DFT results

At the CCSD(T)//ωB97X-D3(BJ) level, the fragmentation of gaseous SiF2(OH)2 into SiF2(OH) and OH⁻ upon electron capture (remark: not checked against measurements) shows a 0 K thermochemical threshold energy of 4.20 eV. According to r2SCAN-D4//ωB97X-D3(BJ), the gas-phase dissociative ionization e⁻ + GaH2(PH3) → GaH(PH3)⁺ + H + 2 e⁻ (remark: not checked against measurements) has a 0 K thermochemical threshold energy of 9.31 eV. According to B2GP-PLYP-D3(BJ)//ωB97X-D3(BJ), the gas-phase dissociative electron attachment e⁻ + ScCl2(NEtMe) → ScCl2 + NEtMe⁻ (remark: not checked against measurements) has a 0 K thermochemical threshold energy of 3.52 eV. At the CCSD(T)//ωB97X-D3(BJ) level, the gas-phase dissociative ionization e⁻ + ZrCl2(OH)2 → ZrCl(OH)2⁺ + Cl + 2 e⁻ (remark: not checked against measurements) shows a 0 K thermochemical threshold energy of 11.96 eV. At the PBE0-D3(BJ)//ωB97X-D3(BJ) level, the fragmentation of gaseous Ga(CF3)3 into Ga(CF3)2 and CF3⁻ upon electron capture (remark: not checked against measurements) shows a 0 K thermochemical threshold energy of 1.27 eV. According to CCSD(T)//ωB97X-D3(BJ), the ionizing electron collision that splits a free SbS molecule to give S + Sb⁺ + 2e (remark: not checked against measurements; an atom's spin-orbit lowering may be too small) has a 0 K thermochemical threshold energy of 12.18 eV. According to B2GP-PLYP-D3(BJ)//ωB97X-D3(BJ), the gas-phase ion-pair formation e⁻ + MoMe(CO)3 → Mo(CO)3⁺ + CH3⁻ + e⁻ (remark: not checked against measurements) has a 0 K thermochemical threshold energy of 9.83 eV. At the PBE0-D3(BJ)//ωB97X-D3(BJ) level, the gas-phase dissociative ionization e⁻ + MoCl4(PMe3)2 → MoCl4(PMe3) + PMe3⁺ + 2 e⁻ (remark: not checked against measurements) shows a 0 K thermochemical threshold energy of 8.99 eV. At the PBE0-D3(BJ)//ωB97X-D3(BJ) level, the gas-phase dissociative ionization e⁻ + MoOCl(NEtMe) → MoOCl + NEtMe⁺ (rearranged) + 2 e⁻ (remark: not checked against measurements; a ground state's spin is unsure) shows a 0 K thermochemical threshold energy of 8.57 eV. At the ωB97M-V//ωB97X-D3(BJ) level, dissociative electron attachment to gas-phase ClF2 yielding ClF⁻ + F (remark: not checked against measurements) shows a 0 K thermochemical threshold energy of -1.62 eV. At the PBE0-D3(BJ)//ωB97X-D3(BJ) level, the gas-phase dissociative electron attachment e⁻ + TiCl2(NMe2) → TiCl(NMe2) + Cl⁻ (remark: not checked against measurements) shows a 0 K thermochemical threshold energy of 1.33 eV. According to r2SCAN-D4//ωB97X-D3(BJ), the H2O-loss channel in gas-phase electron ionization of GaH3(OH2) yielding 2 electrons and GaH3⁺ as loosely associated fragments (remark: not checked against measurements) has a 0 K thermochemical threshold energy of 10.67 eV.